First-principles data

Q: What does r²SCAN give for CaAlSiH [P3m1]?
A: The electronic permittivity by r2SCAN is 12.10.

Task: estimate the r²SCAN result for RbAs [P3121].
Answer: density 3.61 g/cm³ and cohesive energy 2.31 eV/atom